First-principles data

Crystal & Space group & System & Theory & Remark & Surface energy σ [J m⁻²] \\
\hline
hexagonal Sc2AuAl3 & P63/mmc & (10-10) facet, 9.3 Å thick & r²SCAN+SOC & doubtful: it includes the strain energy of another functional's geometry & 1.39 \\
cubic CaPdBi & F-43m & (110) facet, 7.1 Å thick & GGA-PBEsol & - & 0.80 \\
Hf4GaAsN2 & P-6m2 & (11-20) surface, 8.2 Å film & DFT-LDA & doubtful: it includes the strain energy of another functional's geometry & 2.24 \\
monoclinic niobium(III) oxide & C2/c & (100) facet, 8.2 Å thick & SevenNet-l3i5 (machine-learned potential) & - & 1.00 \\
orthorhombic BaSn2O3 & Imma & (100) facet, 9.2 Å thick & SevenNet-l3i5 (machine-learned potential) & - & 0.59 \\
orthorhombic Au3Ag2In & Pmmn & (100) facet, 7.2 Å thick & GGA-PBEsol & - & 0.87 \\
monoclinic SrGeV2O8 & C2/m & (110) facet, 9.2 Å thick & SCAN & doubtful: it includes the strain energy of another functional's geometry & 0.92 \\
NbPtSi & Pnma & (001) surface, 11.0 Å film & HSE & doubtful: it includes the strain energy of another functional's geometry & 2.45 \\